Simulation summary

LAK on r²SCAN geometries run on amorphous In2O3, O atom (bonded to 3 In; 2.89 Å from the defect) at an O vacancy holding one H (charge +1; as H on metal; the missing O was bonded to 3 In; nearest metals In at 2.2 Å, In at 2.2 Å, In at 2.3 Å, In at 3.8 Å and In at 3.8 Å) (remark: such values missed their lab check; a learned potential made the glass) finished: quadrupole coupling C_Q of ¹⁷O = 5.21 MHz
r²SCAN-D4/SMD//B3LYP-D4 run on Si–N bond-breaking reaction between OH⁻ and a cluster mimicking silicon nitride (Si(NHSiH3)(OH)2-NHSiH3) under aqueous conditions, explicit solvation by 3 further H2O, 1 mol dm⁻³ etchant, by an associative mechanism (remark: this method missed its lab check) finished: Gibbs energy of the reactant complex relative to the separated reactants (25 °C) = -17.4 kJ/mol, Gibbs energy of the first transition state relative to the separated reactants (Si-O forms, 25 °C) = 47.4 kJ/mol, Gibbs energy of the first intermediate relative to the separated reactants (adduct, 25 °C) = 15.7 kJ/mol, Gibbs energy of the second transition state relative to the separated reactants (H transfer, 25 °C) = 37.6 kJ/mol, Gibbs energy of the second intermediate relative to the separated reactants (adduct, 25 °C) = 29.3 kJ/mol, Gibbs energy of the third transition state relative to the separated reactants (Si-N breaks and H transfer, 25 °C) = 29.8 kJ/mol
DFT (r2SCAN) run on In-Ga-Zn oxide (amorphous, 4:2:3 metal atomic ratio), O atom (bonded to 1 In, 2 Ga and 1 Zn at 1.89 to 2.37 Å), defect-free quenched configuration #6 (remark: such values missed their lab check; a learned potential made the glass) finished: quadrupole coupling C_Q of ¹⁷O = -3.33 MHz, field-gradient asymmetry η = 0.62
harmonic transition-state theory on RPBE//rev-vdW-DF2 run on the reaction Al(CH3)2F* → Al(CH3)F* + CH3* on Al-terminated γ-TiAl(110) finished: log10 of the forward rate constant in s⁻¹ (200 °C) = 12.1, log10 of the forward rate constant in s⁻¹ (300 °C) = 12.2, log10 of the forward rate constant in s⁻¹ (400 °C) = 12.3, log10 of the backward rate constant in s⁻¹ (300 °C, per site at unit coverages) = 9.8, log10 of the reaction probability per collision from the gas (300 °C) = -0.6
rev-vdW-DF2 run on substitutional Zr at the Ni site 0.3 Å below the Ni/Si-terminated NiSi(111) surface, b < a < c setting, Zr relaxes off-site (remark: this method missed its lab check on pure metals; a host atom moved far off its site) finished: substitution energy (Zr taken from solid Zr, Ni returned to ferromagnetic solid Ni) = -0.07 eV
rev-vdW-DF2 run on bare Cu(111), ordered monolayer of the thiol C12H26S (R-SH → RS* + ½ H2, R = dodecyl), 4.55 molecules per nm², 1 per cell (remark: without the metal adatoms that real thiolates bind) finished: number of gauche bonds in the tails = 0 per cell, mean number of bonds to the surface = 2 per molecule, mean bond length from the molecule's S to the surface's Cu = 2.29 Å
r²SCAN-D4//ωB97X-D3(BJ) run on electron-impact cracking of TaO2 gas to TaO⁺ + O + 2e⁻ (remark: not checked against measurements) finished: thermochemical threshold energy at 0 K = 14.89 eV
rev-vdW-DF2 run on atomic Al adsorbed on Al-terminated NiAl(100), in-plane cell area 1.0 nm² (remark: not checked against measurements) finished: mean formation energy per adsorbate (1.0 per nm², against Al(s)) = -0.53 eV, mean formation energy per adsorbate (4.0 per nm², against Al(s)) = -0.39 eV, mean formation energy per adsorbate (6.0 per nm², against Al(s)) = -0.29 eV, mean formation energy per adsorbate (8.0 per nm², against Al(s)) = -0.23 eV, mean formation energy per adsorbate (12.1 per nm², against Al(s)) = -0.17 eV, mean formation energy per adsorbate (14.1 per nm², against Al(s)) = -0.13 eV
r²SCAN+rVV10//rev-vdW-DF2 run on CCH2CH2CH(O)CHC(ads) → CCHCH2CH(O)CHC(ads) + H(ads) on the W(110) surface (remark: the same calculation in rev-vdW-DF2 missed its lab check) finished: activation barrier from the adsorbed reactant = 0.39 eV
DFT (r2SCAN) run on Cl on the Al site at the coincidence interface between NiAl(110) and Si-terminated 3C-SiC(111), area per solute 1.16 nm², supercell with 10:14 surface cells, rotation angle 10.9°, in-plane strains in SiC of 1.4% and -0.6% (remark: not checked against measurements; an idealized interface, with no sites tried inside the SiC; includes a transfer of charge that parted faces wouldn't have) finished: free-surface segregation energy from a substitutional site in bulk NiAl (negative if bound) (solute on the SiC fracture surface) = -4.97 eV
PBEsol ΔSCF on r²SCAN+rVV10 geometries run on hydroxylated monoclinic HfO2 (-111) facet with 2.3 terminal OH and 2.3 μ-OH groups per nm², Ta atom (in Cl4Ta; bonded to 4 Cl, and to 2 O of the surface) of the adsorbed product of the step O-H* + TaCl5 → O-TaCl4* + HCl, adsorbate coverage of 0.76 per nm² (remark: not checked against measurements; the product may have lower forms; less sure for a transition metal in a compound) finished: core-level Ta 4f7/2 binding-energy shift (relative to Ta bonded to 5 Cl in gaseous TaCl5) = -2.30 eV
HSE06 on r²SCAN geometries run on In-Ga-Zn oxide (amorphous, 3:1:2 metal atomic ratio), In atom (bonded to 5 O at 2.06 to 2.26 Å), defect-free quenched configuration #6 (remark: such values missed their lab check, which had only other elements; a learned potential made the glass) finished: quadrupole coupling C_Q of ¹¹⁵In = -350 MHz
LAK + Landauer transport run on interstitial C at the asymmetric 48.9° Σ51 (1 -4 0)/(-10 -2 7) grain boundary in bcc Mo, ML-potential energy ranking 117 of 123 (1 = lowest energy), solute loading 0.81 atoms per nm² (remark: the same calculation in r2SCAN missed its lab check on pure metals' clean boundaries) finished: specific resistance added to the clean boundary's = 0.043 fΩ m², specific resistance = 1.11 fΩ m², mean electron reflection probability (incident from the (1 -4 0) grain) = 57.4 %, mean electron reflection probability (incident from the (-10 -2 7) grain) = 55.4 %, Landauer conductance per area = 0.5088 ×10¹⁵ S/m²
RPBE run on Co substituting for Si at the coincidence interface of Si-terminated CoSi2(111) with N-terminated wurtzite AlN(000-1), one antisite atom per 1.10 nm², matched at 9:13 surface cells, rotated by 13.9°, AlN strained by 0.7% and 0.7% (remark: the same calculation in r2SCAN missed its lab check; an idealized interface, with no sites tried inside the AlN; the conductor would break within itself first) finished: Rice-Wang change in the work of separation per antisite atom (negative if embrittling) (antisite atom on the CoSi2 fracture surface) = -0.30 eV
rev-vdW-DF2 run on bare Co(0001), ordered monolayer of the phosphonic acid C2H7O3P (R-PO(OH)2 → RPO3H* + ½ H2, R = ethyl), 3.81 molecules per nm², 1 per cell (remark: this kind of calculation missed its lab check; such changes were mostly too negative) finished: change in work function on coating = -1.57 eV
detailed balance with unit sticking on r²SCAN+rVV10//rev-vdW-DF2 run on H2 adsorption on Ru/Si-terminated CsCl-type RuSi(110) (remark: the same calculation in rev-vdW-DF2 missed its lab check on binding energies) finished: log10 of the desorption rate constant in s⁻¹ (200 °C) = 10.1, log10 of the desorption rate constant in s⁻¹ (300 °C) = 10.9, log10 of the desorption rate constant in s⁻¹ (400 °C) = 11.4